Computed values

1. BaSrTi2O6 (space group Cm): GGA-PBEsol shortest distance from Ti to its first shell of neighbours 1.866 Å, longest distance from Ti to its first shell of neighbours 2.112 Å
2. rhombohedral Mg3 Ni1 O6 Rh1 (space group R-3c, no. 167): PBE+U lattice constant a 9.057 Å, lattice constant c 10.47 Å